First-principles data

Q: What does GGA-PBE give for SnF$_2$ (P4$_1$2$_1$2, #92) (started as P212121)?
A: The density is 4.470 g/cm³ and the lattice constant a is 5.246 Å.
When SnF2 (C2/c) is measured, the density is 4.85 g/cm³ (293 K).